Simulation summary

According to r2SCAN, LaDyTi$_2$O$_5$S$_2$ [C2/m, no. 12] has a total (electronic + ionic) dielectric constant of 53.4. According to r2SCAN, Cs2Se6O12(SeO4) [P3] has a G of 6 GPa and an elastic modulus of 16 GPa. At the r2SCAN level, Y$_4$TaN$_5$ [I4, no. 79] shows a V/N of 13.7 Å^3/atom. At the HSE06 level, K$_2$B$_2$S$_5$ [Pnma, no. 62] shows a heat of formation of -0.86 eV atom⁻¹. At the G0W0 from r²SCAN level, Au$_4$Be$_2$Bi [Cmcm, no. 63] (start: r²SCAN) shows a G0W0 quasiparticle lifetime of electrons 2 eV above the Fermi level of 12.0 fs, an electron IMFP at 2 eV (G0W0) of 9.5 nm, a G0W0 quasiparticle lifetime of holes 2 eV below the Fermi level of 11.2 fs, a hot-hole inelastic mean free path λ$_h$ at 2 eV from one-shot GW of 8.1 nm and an electron IMFP at 5 eV (G0W0) of 1.9 nm. At the r2SCAN level, the (011) surface of CaRhIr [Cmcm] shows a specific surface energy of 1.58 J m-2. According to r²SCAN+rVV10, cation-ordered rocksalt Li$_3$NbO$_4$ has a total magnetic moment per atom of 0.00 μ_B/atom. At the HSE06 level, YNb$_3$O$_6$ [P$\bar{6}$2m, no. 189] (temperature: 300) shows a lattice contribution to the thermal conductivity at 300 K, maximum over all directions (Boltzmann transport, HSE06) of 43.00 W/m-K, an orientation-averaged phonon thermal conductivity at 300 K excluding phonon-isotope scattering (BTE with the HSE06 hybrid functional) of 34.33 W/m-K, a HSE06-BTE ratio of four-phonon to total scattering for heat-conducting modes at T = 300 K of 2.5 %, a thermal-conductivity-weighted median phonon mean free path at 300 K from HSE06 BTE calculations of 52.0 nm, a κ$_{lat}$ (a axis, 300 K, HSE06 BTE) of 43.00 W/m-K and a κ$_L$ along b at 300 K (BTE, HSE06) of 43.00 W/m-K. At the r2SCAN level, the (10-12) surface of Be2GaN [P63/mmc] shows a WF of 3.69 eV. According to the Bethe-Salpeter equation for an X-ray absorption spectrum (on r²SCAN's bands), cubic N2O4 [Im-3] has a X-ray absorption cross section at the first maximum of the nitrogen K edge from the Bethe–Salpeter equation of 6.73 Mb. According to r2SCAN, ZnSiF$_6$ [R$\bar{3}$, no. 148] has a V/N of 11.0 Å^3/atom. At the r²SCAN+rVV10 level, K$_3$NbO$_4$ [P2/c, no. 13] shows a heat of formation of -2.37 eV atom⁻¹. According to r²SCAN+U+rVV10, Cu2GeO3 [Pmmn] has a mass density of 6.12 g/cm^3, a formation energy with respect to competing phases of 190 meV/atom and a DOS at E$_F$ of 0.06 per eV per atom. At the phonons alone in r²SCAN, at 300 K level, HoNbB$_4$ [P6/mmm, no. 191] shows an electron mean free path λ at 300 K (r2SCAN) of 23.6 nm. According to Boltzmann equation in PET-OMat, on a structure that the potential relaxed and DFT didn't, Li3Hf2Zr2Ni4In3Pb [R3m] (temperature: 300) has a relative weight of the Wigner coherence term in κ$_{lat}$ at 300 K (BTE with an ML interatomic potential) of 3.40 %, a τ$_{4ph}$⁻¹/τ$_{tot}$⁻¹ for heat-carrying phonons at T = 300 K (machine-learned potential, Boltzmann equation) of 5.4 %, a phonon mean-free-path at a normalised accumulated thermal conductivity of 0.5 at 300 K (Peierls–Boltzmann equation, ML interatomic potential) of 35.8 nm, a κ$_L$ along a at 300 K (MLIP, BTE) of 5.19 W/m-K, a lattice contribution to the thermal conductivity along b at 300 K (Boltzmann transport, ML interatomic potential) of 5.19 W/m-K and a lattice contribution to the c-axis thermal conductivity at 300 K from Boltzmann transport theory with a machine learning potential (MLP) of 4.17 W/m-K. At the r2SCAN level, Ca3Y2As3 [P63/mcm] shows a heat of formation of -1.21 eV atom⁻¹.